FeSbO4 (P21/c) by Boltzmann equation in r2SCAN+U (remark: without scattering by spins) -> r2SCAN+U Boltzmann-transport phonon thermal conductivity anisotropy factor (highest/lowest direction) at room temperature 1.36, lattice thermal conductivity along the least conductive direction at room temperature (BTE, r2SCAN+U) 17.56 W/(m·K), isotropically averaged lattice contribution to the thermal conductivity at room temperature (DFT+U, r2SCAN functional) 19.8 W/(m·K)
Mg3VO4 (P2/c) by Boltzmann equation in r2SCAN+U (remark: without scattering by spins) -> r2SCAN+U Boltzmann-transport phonon thermal conductivity anisotropy factor (highest/lowest direction) at room temperature 1.34, lattice thermal conductivity along the least conductive direction at room temperature (BTE, r2SCAN+U) 19.62 W/(m·K), isotropically averaged lattice contribution to the thermal conductivity at room temperature (DFT+U, r2SCAN functional) 23.22 W/(m·K)